We ran harmonic transition-state theory on optB88-vdW//rev-vdW-DF2 on CHCCCHCHC* → CCHCHC* + CHC* on Rh(211) (remark: the same calculation in rev-vdW-DF2 missed its lab check on barriers) and found that its log10(kf/s⁻¹) at 200 °C is 1.3, its log10(kf/s⁻¹) at 300 °C is 3.4, its log10(kf/s⁻¹) at 400 °C is 4.9 and its log₁₀(k_−1/s⁻¹), reverse step, per site with θ = 1 for each reacting adsorbate, T = 300 °C is -1.7.
We ran optB88-vdW//rev-vdW-DF2 on Ni(CH₂CHCH₂)(CH₂CHCH)(ads) on NiSi(111) with Ni/Si termination (remark: the same calculation in rev-vdW-DF2 missed its lab check) and found that its formation energy, ΔE_form, using solid Ni, CH₄ gas and H₂ gas as references is 3.95 eV.
We ran ωB97M-V//ωB97X-D3(BJ) on the gas-phase dissociation triaz⁻ → (CH3)2CHNNNC(CH3)2 + H⁻ (parent molecule: the neutral radical of the 1,3-diisopropyltriazenido ligand) (remark: not checked against measurements) and found that its energy change on dissociation at 0 K is 2.56 eV.
When 1-hexene adsorbed on a-Si₃N₄ with an areal density of 4.3 per nm² for NH₂ and 4.3 per nm² for NH (A = 1.16 nm² per cell) is calculated with transition-state theory on r2SCAN+rVV10 (remark: not checked against measurements; one patch of a glass that a learned potential made; the slab has a lower form), the Arrhenius activation energy of molecular desorption at 250 °C is 0.54 eV, the log10 of the desorption prefactor of the molecularly adsorbed species in s⁻¹ at 250 °C is 16.8, the log10 of the first-order rate constant for molecular desorption in s⁻¹ at 150 °C is 10.3, the log10 of the first-order rate constant for molecular desorption in s⁻¹ at 250 °C is 11.6, the log10 of the first-order rate constant for molecular desorption in s⁻¹ at 350 °C is 12.4 and the log10 of the first-order rate constant for molecular desorption in s⁻¹ at 450 °C is 12.9.
When the aqueous cleavage of the Si-Si bond of SiH2(SiH3)-SiH3 (a cluster model of silicon) by two HF (3 further explicit waters, etchant at 1 mol/L, its parts already together, direct path with no adduct) is calculated with r2SCAN-D4/SMD//B3LYP-D4 (remark: this method missed its lab check; the change with temperature is unreliable), the log10 of the per-bond transition state theory rate in s⁻¹ at 80 °C with 1 M preformed etchant complex is -6.2.
We ran LAK on r2SCAN geometries on an H atom (neighbours Zn at 1.67 Å (which has 4 O), Ga at 1.79 Å (4 O); nearest O at 2.38 and 2.45 Å) at an O vacancy holding two H (charge 0; as two H on metals; the missing O was bonded to 2 In and 2 Zn; nearest metals Zn at 1.8 Å, Zn at 2.0 Å, In at 2.2 Å, Ga at 3.4 Å and Ga at 3.5 Å) in InGaZnO₄ (amorphous, quench rate = 270 K/ps) (remark: such values missed their lab check, which had only other elements; a learned potential made the glass; includes a lasting rearrangement of the glass) and found that its C_Q (e²qQ/h) of ²H is 0.072 MHz and its quadrupolar asymmetry parameter ηQ is 0.09.
We ran optB88-vdW//rev-vdW-DF2 on the reaction Mo((CH3)3CN)2(N(CH3)2)2* → Mo((CH3)3CN)(N(CH3)2)2* + (CH3)3CN* on Mo(110) precovered with 3.4 N(CH3)2 per nm² (1.75 nm² cell) (remark: the same calculation in rev-vdW-DF2 missed its lab check on clean surfaces' barriers; it binds differently on the clean surface) and found that its ΔEa,app (covered − clean), with gas-phase reference states is 4.65 eV.
When a surface O atom (bonded to 3 Ru, and to Hf of the adsorbate; 0.1 Å above the adsorbate-free surface's top heavy atom) beside intact adsorbed HfCp(NMe2)3 on 0.25 ML O(hcp)/Ru(0001)-(2×2) (adsorbed at a surface density of 0.99 × 10¹⁴ per cm²) is calculated with RPBE ΔSCF on r2SCAN+rVV10 geometries (remark: its lab check passed, but had no case like this), the binding energy Eb of the oxygen 1s level with respect to the Fermi energy after calibration to one experimental line is 530.70 eV.